Calculated properties

| crystal | space group | case | method | elastic strain energy [meV/atom] | σ_uniaxial (tensile > 0) [GPa] |
|---|---|---|---|---|---|
| Cd3Zn2Se3Te2 | Cm | -2.25% uniaxial strain along [100] | Stillinger-Weber (force field) | 3.465 | -1.760 |